DFT results

Hg in P6/mmm, no. 191, neutral O in an interstitial position, 27-atom simulation cell; PBE; largest host-atom relaxation distance 0.230 Å
BiSb3SeTe5 in Cm, no. 8, neutral H in an interstitial position, 30-atom simulation cell; PBE+D3(BJ); largest host-atom relaxation distance 0.282 Å
Ga2AsSb in P3m1, neutral As interstitial, 36-atom cell; r²SCAN; largest host-atom relaxation distance 1.338 Å
Ge3Si in P-1, no. 2, neutral Ge interstitial, 32-atom simulation cell; LDA; largest host-atom relaxation distance 0.187 Å
InGaPAs in R3m, no. 160, neutral Ga interstitial, 28-atom supercell, +1.5% in-plane biaxial strain, (0001)-oriented in the ordered crystal's frame; LDA; largest host-atom relaxation distance 0.094 Å
Ga2O3 in P-1, no. 2, neutral O interstitial, 30-atom simulation cell; PBE; largest host-atom relaxation distance 0.488 Å
SnGe7SSe7 in Pm, no. 6, neutral Ge interstitial, 32-atom simulation cell; r2SCAN+rVV10; largest host-atom relaxation distance 1.268 Å
Pb2CdS2Se in P-3m1, no. 164, neutral Pb interstitial, 24-atom simulation cell; PBEsol; largest host-atom relaxation distance 2.297 Å
rutile-type IrO2, neutral H in an interstitial position, 24-atom simulation cell; r²SCAN; largest host-atom relaxation distance 0.288 Å
BN in P-6m2, no. 187, neutral N interstitial, 36-atom simulation cell; rev-vdW-DF2; largest host-atom relaxation distance 0.757 Å
bcc Rb, neutral H in an interstitial position, 32-atom simulation cell; PBEsol; largest host-atom relaxation distance 0.342 Å
Cs2AgInCl6 double perovskite in Fm-3m, no. 225, neutral In interstitial, 30-atom simulation cell; PBEsol; largest host-atom relaxation distance 2.030 Å